{"formula": "Ni4GeSi3", "sg": "R3", "case": "-3% biaxial strain in the (0001) plane", "xc": "PBE", "mean atomic volume [Å3/atom]": 11.7}